First-principles data

formula	space group	theory	remark	heat of formation [eV/atom]	measured
Bi2InSbSe6	Pm	LDA	-	-0.30	-
YPt<sub>2</sub>B<sub>2</sub>C	I4/mmm	r²SCAN-L	-	-0.64	-
Hg2Zn4Se3Te3	P3m1	PBEsol	-	-0.37	-
double perovskite Ba<sub>2</sub>ScSbO<sub>6</sub>	-	HSE06	-	-2.82	-
MgCdSeS	I41md	LDA	doubtful: it includes the strain energy of another functional's geometry	-0.95	-
Ag2TiInO4	C2/m	LDA	not the ground state; doubtful: it includes the strain energy of another functional's geometry	-1.72	-
YNiLiSi<sub>2</sub>	I-4m2	MACE-MPA-0 (machine-learned potential)	-	-0.67	-
YScTa	I4mm	MS-PBEl	-	0.28	-
In<sub>4</sub>P<sub>3</sub>As	Amm2	optPBE-vdW	-	-0.22	-
Ga<sub>2</sub>Al<sub>2</sub>PAs<sub>3</sub>	Pmm2	r²SCAN	-	-0.56	-
Hf2ZrSe2Te4	P3m1	LDA	-	-1.00	-
Hf<sub>2</sub>RuAl<sub>3</sub>	R-3m	N12	-	-0.57	-
CsAg2ScP2O8	P-3m1	r²SCAN	-	-2.25	-
Cd<sub>3</sub>Mg<sub>3</sub>S<sub>2</sub>Se<sub>4</sub>	P-3m1	PET-OMat-S (machine-learned potential)	-	-0.86	-
Ta<sub>2</sub>RuV<sub>2</sub>N<sub>5</sub>	P3m1	HSE06	-	-0.74	-
CsH<sub>2</sub>N	P1	PBEsol	-	-0.40	CsH2N (P4/nmm): formation enthalpy = -28.2 kcal/mol (298 K)
PbSnSSe	R3m	SCAN	doubtful: it includes the strain energy of another functional's geometry	-0.47	-
Ga<sub>3</sub>PSb<sub>2</sub>	P3m1	OFR2	-	-0.21	-
Li<sub>2</sub>AcBSe<sub>2</sub>S<sub>2</sub>	Fmm2	PBEsol+SOC	doubtful: it includes the strain energy of another functional's geometry	-1.26	-
Fr<sub>2</sub>Li<sub>3</sub>I<sub>2</sub>Br<sub>3</sub>	C2/m	r²SCAN+SOC	-	-1.80	-
TiNbCu<sub>2</sub>Si<sub>4</sub>	P4mm	HSE06	-	-0.48	-
VTaP<sub>2</sub>	P-3m1	PBEsol	-	-0.92	-
NiCu<sub>3</sub>	Cmmm	AM05	-	0.02	-
Fe<sub>5</sub>Ni	P4/mmm	HSE06	not the ground state	-0.05	-